Computed values

| Crystal | Space group | Case | Functional | Remark | Result |
|---|---|---|---|---|---|
| reaction SiH3N(CH3)2* → SiH2N(CH3)2* + H* on Si-terminated CoSi2(111) precovered with 1.8 PF3 per nm² | - | 1.12 nm² surface supercell | rev-vdW-DF2 | - | Si-H bond length in the transition state (breaking bond) 1.58 Å; transition-state imaginary-mode wavenumber with immobile slab atoms, sign dropped 311 cm^-1; net Bader charge on the adsorbate in the activated complex -0.20 e; ZPVE correction to the forward barrier height -0.06 eV |
| C2H2* → CHC* + H* step on CsCl-type RuSi(110) with Ru/Si termination and a SiCl precoverage of 9.3 nm⁻² | - | 0.97 nm² surface supercell | harmonic transition-state theory on RPBE//rev-vdW-DF2 | the surface itself rearranges; the layer rearranges into a lower form than its reference; the layer has a lower arrangement that the search missed | log10 of the rate constant of the forward reaction in s⁻¹ at 200 °C -9.4; log10 of the rate constant of the forward reaction in s⁻¹ at 300 °C -5.3; log10 of the rate constant of the forward reaction in s⁻¹ at 400 °C -2.5 |
| monoclinic Ga2O3 | - | Li–Ca defect pair (Li_Ga–Ca_Ga), charge 0, spin 1/2, on the Ga site with 4 O at a mean 1.84 Å and the Ga site with 6 O at a mean 2.00 Å, about C1 symmetry, nucleus: Ga with 4 O at 1.79 to 2.00 Å, 2.77 Å from the atom with the most spin | DD-PBE0 on HSE06 geometries | - | nuclear quadrupole coupling constant (NQCC) of gallium-69 59.4 MHz; integrated spin magnetization in the atom's Voronoi volume -0.002 electrons |
| gallium nitride GaN | - | Fe–F defect pair (Fe_Ga–F_N), charge +1, spin 2, about Cs symmetry, nucleus: Ga with 4 N at 1.92 to 1.96 Å, 3.21 Å from the atom with the most spin, mean of 2 alike | PBEsol on HSE06 geometries | - | nuclear quadrupole coupling constant (NQCC) of gallium-69 5.16 MHz; integrated spin magnetization in the atom's Voronoi volume 0.012 electrons |
| monoclinic HfO2 | - | S–Ca defect pair (S_O–Ca_Hf), charge -1, spin 1/2, on the O site with 3 Hf at a mean 2.08 Å, about C1 symmetry, nucleus: Hf with 6 O at 2.03 to 2.20 Å and 1 S at 2.47 Å, 2.47 Å from the atom with the most spin | DD-PBE0 on HSE06 geometries | this charge is never the stable one; the isotropic part lacks core polarization | isotropic hyperfine coupling constant of ¹⁷⁷Hf -13.3 MHz; ¹⁷⁷Hf anisotropic hyperfine parameter b (A∥ = a + 2b) -0.72 MHz |
| β-Si3N4(0001) with 6.0 NH2 and 6.0 NH per nm² | - | etch step (*N)2(*NH)ZrF + HF(g) + H2O(g) → (*N)2ZrF2···*NH2 + H2O(g) (HF adding across the Zr-N back bond (to *NH), with H2O as the proton's relay; Zr in place of the reacting Si atom; the site also has a dative bond to *NH), 1.50 nm² cell | transition-state theory on RPBE//r2SCAN+rVV10 | r2SCAN+rVV10 missed its lab check on barriers; a proton is already shared or passed in the adsorbed state | log10 of the elementary-step rate constant in s⁻¹ from the adsorbed state at T = 25 °C -2.7; log10 of the elementary-step rate constant in s⁻¹ from the adsorbed state at T = 250 °C 3.7; log10 of the elementary-step rate constant in s⁻¹ from the adsorbed state at T = 600 °C 7.0 |
| PdCl2 bulk phase | Pnnm | etch reaction PdCl2(s) + 2 Hacac(g) → Pd(acac)2(g) + 2 HCl(g) | r2SCAN+rVV10 | - | ΔE_overall per atom removed 1.53 eV |
| reaction Ir(EtCp)(chd)* → Ir(chd)* + (EtCp)* on Ir(211) precovered with 7.7 NH per nm² | - | 1.82 nm² cell, chd: 1,3-cyclohexadiene | optB88-vdW//rev-vdW-DF2 | the same calculation in rev-vdW-DF2 missed its lab check on clean surfaces' barriers; an adsorbate's ring lies on the surface, and has nearly left its metal | Ea from the adsorbed reactant 0.42 eV |
| aluminum nitride AlN | - | Sc–Be defect pair (Sc_Al–Be_Al), q = -1 | r2SCAN | - | Bader charge on a single N atom at 1.2 Å from the defect centre -2.23 e; Bader charge on a single N atom at 1.9 Å from the defect centre -2.38 e; average Bader charge of 2 N atoms 2.7 Å from the defect center -2.26 e; average Bader charge of 4 Al atoms 2.7 Å from the defect center 2.40 e; average Bader charge of 2 N atoms 2.9 Å from the defect center -2.40 e; Bader charge on a single N atom at 3.4 Å from the defect centre -2.28 e |
| post-reactive complex in the gas-phase reaction of Ta(CH3O)3(OH)2 with H2O to give Ta(CH3O)2(OH)3 and CH3OH | - | spin singlet | ωB97M-V//ωB97X-D3(BJ) | not checked against measurements | ΔH_298 with respect to the isolated reactants -44.0 kJ mol⁻¹ |
| In2O3 with an amorphous structure | - | mean spectrum of 8 random O atoms, no defects, quench #7, broadening = 1 eV, energy calibrated to expt. ZnO peak | LAK with a full core hole on r2SCAN geometries | such values missed their lab check; a learned potential made the glass | photon energy at which the O K-edge absorption cross section first reaches 0.25 Mb 531.37 eV; absorption-weighted mean photon energy ⟨E⟩ at the O K edge from 528 to 548 eV 538.18 eV; energy of the 1st of 2 peaks in the oxygen K-edge X-ray absorption spectrum 533.3 eV; O K-edge NEXAFS peak energy (2nd peak out of 2) 538.1 eV |
| amorphous In-Ga-O with In:Ga = 2:1 | - | In atom (bonded to 5 O; 3.69 Å from the defect) at interstitial H (charge -1; as H on metal; nearest metals In at 1.8 Å, In at 1.8 Å, Ga at 3.0 Å, Ga at 3.1 Å and In at 3.3 Å) | r2SCAN | such values missed their lab check, which had only other elements; a learned potential made the glass; usually not the lowest form at this charge | ¹¹⁵In quadrupolar coupling constant C_Q 173 MHz; EFG asymmetry parameter η 0.80 |
| Ru(0001) covered by a quarter monolayer of hcp-hollow O in a (2×2) structure | - | band of the antisymmetric C-H stretch of CH3 bonded to Si (6 modes per cell) at the reacting site after the step SiMe3(NMe2) → SiMe3* + NMe2*, 1.0 nm² supercell | PBEsol | the product may have lower forms | average length of the stretching bonds 1.104 Å |
| rock salt-type GaN:Li,P (12.5% Li, 12.5% P, relative to all cations) | - | fully relaxed, single Ga36Li6P6N48 SQS | r2SCAN+rVV10 | - | average Bader charge of Ga 1.73 e; average Bader charge of P 3.10 e; average Bader charge of Li 0.89 e; average Bader charge of N -1.79 e |
| In-Ga-Zn oxide (amorphous, 2:1:3 metal atomic ratio) | - | O atom (neighbours Zn at 1.90 Å (which has 4 O), Zn at 1.95 Å (4 O), Zn at 1.96 Å (4 O), In at 2.16 Å (6 O); 2.7 Å from the defect) at an O vacancy holding one H (charge -1; as H on metal; the missing O was bonded to 2 In, 1 Ga and 1 Zn; nearest metals In at 1.8 Å, In at 2.2 Å, Ga at 2.4 Å, Zn at 2.8 Å and Zn at 3.4 Å) | HSE06 ΔSCF on r2SCAN geometries | not checked against measurements; a learned potential made the glass; it may ionize in a larger cell; metals trap two of the electrons, and in HSE06 such forms are almost never as stable as charge +1; includes a lasting rearrangement of the glass; without the cell's charged background, about 0.2 eV higher per unit of positive charge | oxygen 1s core-level binding energy minus its mean value in the film without defects 0.10 eV |
| Ni | Fm-3m | free-standing (110) nanofilm (thickness 1.1 nm), conduction along [001] at 300 K, 9 atomic planes thick | PBEsol | not checked against measurements | ballistic conductance per unit width G/W 19.4 G₀/nm; ballistic Landauer conductance per cross-sectional area G/A 1.36 ×10¹⁵ S/m²; ballistic conductance per unit area relative to bulk 0.703; conductivity normalised by its bulk value at the same constant τ 0.637; ratio of majority-spin to total ballistic conductance 33 % |
| amorphous In-Ga oxide (In:Ga = 1:2) | - | O atom (bonded to 2 In and 2 Ga; 3.81 Å from the defect) at an O vacancy with two H 3.5 and 4.1 Å away (charge 0; as two H on metals; the missing O was bonded to 1 In and 2 Ga; the metals nearest to the vacant site are Ga at 2.0 Å, In at 2.0 Å, Ga at 2.3 Å, In at 3.0 Å and In at 3.5 Å) | LAK on r2SCAN geometries | such values missed their lab check; a learned potential made the glass | ¹⁷O quadrupolar coupling constant C_Q 0.95 MHz |
| a shorted capacitor of polar (Pca21) Hf0.5Zr0.5O2 (001) between Ti-ended TiN(111) electrodes | - | 8 cation planes thick, ordered alloy, rock-salt TiN strained to fit the film, abrupt single-domain model, polarization counted from cubic fluorite, with 1/2 H added for each outermost cation at its top interface, polarized toward the top interface | LDA on r2SCAN+rVV10 geometries | not checked against measurements; the reference film became distorted at an interface; includes any change in the interface's reconstruction | H uptake energy of the interface relative to the stoichiometric interface and H2 at 0 K, uncorrected -0.54 eV per H added |
| AbA–BcB–CaC–BcB–CaC–BcB-stacked 6-layer WS2 slab | - | sites labeled bottom to top, uppercase for anions and lowercase for cations | rev-vdW-DF2 | not checked against measurements | average electrostatic potential at the atoms of layer 2 relative to those of layer 1 (layers numbered from the bottom) -52.2 mV; average electrostatic potential at the atoms of layer 3 relative to those of layer 2 (layers numbered from the bottom) -60.1 mV; average electrostatic potential at the atoms of layer 4 relative to those of layer 3 (layers numbered from the bottom) 59.8 mV; average electrostatic potential at the atoms of layer 5 relative to those of layer 4 (layers numbered from the bottom) -59.9 mV; average electrostatic potential at the atoms of layer 6 relative to those of layer 5 (layers numbered from the bottom) 51.4 mV |
| the reaction CoCp(CO)2* → CoCp(CO)* + CO* on Co/Si-terminated CoSi(100) precovered with 20.5 Co per nm² | - | 1.56 nm² cell | rev-vdW-DF2 | this method missed its lab check on clean surfaces' barriers; a pose with a barely broken bond is lower; an adsorbate's ring lies on the surface, and has nearly left its metal; an adsorbed state may be short-lived; it may split as it lands; no saddle was found on the path | energy barrier of the proposed pathway from the adsorbed reactant 0.00 eV |
| α-AlF3(01-12) at its sixfold site | - | reaction Al(SCH3)2* + F* + CH3SH(g) → Al(SCH3)3* + HF(g) at a top Al atom (originally bonded to 6 F), 1.92 nm² cell | rev-vdW-DF2//r2SCAN+rVV10 | not checked against measurements; a state may be metastable | ligand uptake energy (negative = exothermic) 1.74 eV |
| monoclinic O2Zr | - | vanadium on the Zr site, charge +2, spin 1/2, about C1 symmetry, nucleus: O with 1 V at 1.85 Å and 3 Zr at 2.32 to 2.89 Å, 2.42 Å from the atom with the most spin | HSE06 | a lower, rearranged state exists | a_iso(¹⁷O) -23.9 MHz; anisotropic ¹⁷O hyperfine coupling constant b (A∥ = a + 2b) -19.0 MHz; ¹⁷O quadrupolar coupling constant CQ 2.25 MHz; EFG asymmetry parameter η 0.55; integrated spin magnetization in the atom's Voronoi volume 0.117 electrons; Ns↑ − Ns↓ in the atom's PAW sphere 0.004 electrons |
| gaseous Mo(C6H6)2 | - | name: bis(benzene)molybdenum | binary-encounter-Bethe (BEB) theory on G0W0 levels//ωB97X-D3(BJ) | not checked against measurements | electron-impact total ionization cross section (TICS) at 8 eV 2.48 Å²; electron-impact total ionization cross section (TICS) at 10 eV 4.60 Å²; electron-impact total ionization cross section (TICS) at 12 eV 7.30 Å²; electron-impact total ionization cross section (TICS) at 15 eV 12.1 Å²; electron-impact total ionization cross section (TICS) at 20 eV 20.0 Å²; electron-impact total ionization cross section (TICS) at 30 eV 30.8 Å² |
| aqueous complexation of [Co(C2H8N2)2(H2O)2]²⁺ by C2H8N2 yielding [Co(C2H8N2)3]²⁺ + 2 H2O | - | ligand, in any protonation state: ethylenediamine | r2SCAN-D4/SMD//B3LYP-D4 with no outer waters | the same calculation in ωB97M-V/SMD missed its lab check; the method's mean absolute error on like measurements is 10.1 log units | log K for binding at 25 °C 8.3 |
| single O vacancy in the near-interface region of an amorphous Al2O3/(-201)-oriented β-Ga2O3 structure | - | 3.3 Å from interface 1 on the β-Ga2O3 side, 3-fold Ga-coordinated site | HISS | one site in one model; the same calculation in HSE06 missed its lab check | (+2/0) charge transition level above the VBM of β-Ga2O3 3.76 eV |
| electron-impact cracking of TiCl4(PH3) gas to TiCl4⁺ + PH3 + 2e⁻ | - | - | CCSD(T)//ωB97X-D3(BJ) | not checked against measurements; some of this molecule's thresholds have a large triples correction | thermochemical threshold Eth(0 K) 11.54 eV |
| zinc telluride ZnTe | - | Sb on the Zn site (Sb_Zn), M_tot = 0 μ_B at q = +1, M_tot = 1 μ_B at q = 0 | DD-r2SCAN | one vibration describes it poorly; from an extrapolated curve; such barriers missed their lab check, and real ones can be far lower | classical e⁻ capture barrier (CCD curve crossing, q_initial = +1) 0.06 eV |
| gallium phosphide GaP | - | Si–Cd defect pair (Si_Ga–Cd_Ga), charge 0, Cs symmetry, local vibrational mode: the 2nd highest of 3 | r2SCAN | - | isotopic shift Δν in the harmonic approximation (³⁰Si relative to ²⁸Si at the Si atom of the defect) -8.3 cm^-1 |
| elementary step Mo(NH3)Br3* → MoBr3* + NH3* on the Mo/N termination of β-Mo2N(001) | - | - | harmonic transition-state theory on rev-vdW-DF2 | this method missed its lab check on barriers; the barrier may be far too high, as the path may not begin at the reactant's lowest pose; a reactant or product has no intact minimum; further bonds break past the saddle | log10 of the rate constant of the forward reaction in s⁻¹ at 200 °C 9.3; log10 of the rate constant of the forward reaction in s⁻¹ at 300 °C 9.9; log10 of the rate constant of the forward reaction in s⁻¹ at 400 °C 10.4 |
| adsorbate-free Si0.25Ge0.75(001)-2×1 | - | band of the bend of SiH bonded to two Ge and Si (2 modes per cell) at the reacting site after the step PH3(g) → PH2* + H* (at the two atoms of one dimer (bare Si and bare Si)), 2.5 nm² supercell | PBEsol | not checked against measurements; the product may have lower forms | IR intensity per cell from the dynamic dipole normal to the surface 0.2 km/mol |
| α-quartz SiO2(10-10) surface with vicinal silanols at 7.6 per square nanometre | - | Cl atom (bonded to Zr; one of 4 alike) of intact adsorbed ZrCl4, adsorbed at a surface density of 0.76 × 10¹⁴ per cm² | HSE06 ΔSCF on r2SCAN+rVV10 geometries | not checked against measurements | Cl 2p3/2 binding energy minus that of Cl bonded to Zr in gaseous ZrCl4 -1.26 eV |
| interstitial O atom in the vicinity of the a-Al2O3/a-In3GaZn2O8 interface | - | depth 1.4 Å in a-Al2O3 from interface 2, q = +2: 1 Al and 2 O neighbours, q = -2: 3 Al and 1 In neighbours | HSE06 | one site in one model; one charge is only metastable; the glass itself may hold the carrier; this method missed its lab check; includes rebonding | configuration coordinate displacement ΔQ for the +2/+1 transition 9.6 amu^½ Å |